Calculated properties

LAK predicts that cooperite (platinum monosulfide) (shear strain of +0.75% between the [001] and [100] directions) has an E$_{strain}$ of 0.254 meV per atom and a shearing stress (τ) of 0.239 GPa. PBEsol gives CrTaSiC$_3$ (space group P3m1, #156) an average volume per atom of 11.6 Å³/atom. WC gives CsCuS (space group P63/mmc) a heat of formation of -0.78 eV per atom. LDA predicts that Ru$_4$ZrSi$_3$ (space group P4/mmm, #123) has a computed E$_{gap}$ of 0.00 eV. HSE06 gives ordered Cd$_{0.2}$Zn$_{0.8}$Se$_{0.8}$Te$_{0.2}$ (space group Cm, #8) a heat of formation of -0.79 eV per atom. LDA gives InSeH (space group P-1, #2) (at the lattice parameters of AuSeH) (remark: doubtful: it relaxed to a cell whose proportions differ from the given one's by over 8%) a computed E$_{gap}$ of 0.00 eV. optB86b-vdW predicts that Ag$_4$Nb (space group I4/m, #87) (remark: doubtful: it includes the strain energy of another functional's geometry) has a heat of formation of 0.29 eV per atom. r²SCAN gives ordered KMg$_{0.5}$Cd$_{0.5}$As (space group P-4m2, #115) (remark: doubtful) a hole eff. mass (directional harmonic avg.) of 0.552 m₀. PBEsol gives La$_4$N$_2$S$_2$Se (space group C2/m, #12) an average volume per atom of 24.9 Å³/atom. r2SCAN0 predicts that Al$_3$NPAs (space group Imm2, #44) has a computed E$_{gap}$ of 2.15 eV. PBEsol predicts that ordered Cd$_{0.8}$Mg$_{0.2}$Se$_{0.8}$Te$_{0.2}$ (space group Imm2, #44) has a hole eff. mass (directional harmonic avg.) of 0.218 m₀. PBEsol gives ordered Sn$_{0.5}$Si$_{0.5}$PbO$_4$ (space group C2/m, #12) a minimum optical phonon frequency ω$_{min}$ at the Γ point (imaginary modes negative) of 64.24 1/cm. PET-OMat-S (machine-learned potential) predicts that Al3Au4Sn (space group Im-3m) has a minimum optical phonon frequency ω$_{min}$ at the Γ point (imaginary modes negative) of -53.96 1/cm. r2SCAN+D3(BJ)-ATM gives Ag$_2$BaGe$_3$ (space group P6/mmm, #191) (remark: doubtful) a DOS near E$_F$ (about ±0.2 eV) of 0.422 states/eV per atom. r²SCAN predicts that ordered In$_3$AsSe$_{1.5}$S$_{0.5}$ (space group C2, #5) has a v$_t$ (polycrystal) of 2.223 km/s and a Debye temperature from elastic wave velocities of 256.8 K. PBEsol predicts that Sr2Mn3As2O2 (space group I-4m2) (on the lattice of Ba2Mn3As2O2) has a minimum optical phonon frequency ω$_{min}$ at the Γ point (imaginary modes negative) of 64.88 1/cm. HSE12 predicts that Al$_2$CuBa$_2$ (space group R-3m, #166) has an average volume per atom of 34.1 Å³/atom. r2SCAN-L predicts that Ti$_2$ZrMg$_3$N$_6$ (space group C2/m, #12) (remark: doubtful) has a m$_e$* of 0.45 m₀. HISS predicts that LaYRu2Ge2Si4 (space group Amm2) has a DOS near E$_F$ (about ±0.4 eV) of 0.285 states/eV per atom and a highest Γ-point phonon frequency of the simulation cell of 452.9 1/cm. AM05+U predicts that Mg3Mn3Se4Te2 (space group P3m1) (+1% biaxial strain in the (0001) plane) (remark: not the ground state) has a maximum local spin moment of 4.586 Bohr magnetons. evGW0@r2SCAN gives CsHO (space group Cmc2$_1$, #36) a computed minimum direct band gap of 6.517 eV. r²SCAN gives ZrCu$_4$S$_4$ (space group I-42m, #121) (biaxially strained by -0.8% in the (110) plane) a unit-cell edge length a of 5.540 Å, a lattice parameter c of 10.66 Å, a density of 4.810 g/cc, an average nearest-neighbour interatomic distance of 2.310 Å, a minimum distance from Zr to its nearest neighbors of 2.395 Å and a maximum distance from Zr to its first-shell neighbors of 2.404 Å. LDA predicts that Ni$_3$Al$_2$As (space group R-3m, #166) has a heat of formation of -0.36 eV per atom. PET-MAD-S 1.6 (machine-learned potential) predicts that BeCd$_6$S$_7$ (space group R3m, #160) has an average volume per atom of 23.8 Å³/atom.